TlVO2(TeO3) (Pna21): calculated and measured properties

Density
- calculated, r²SCAN: 6.18 g/cm³
- expt.: 6.103 g/cm³ (single crystal, calculated from X-ray cell, X-ray diffraction)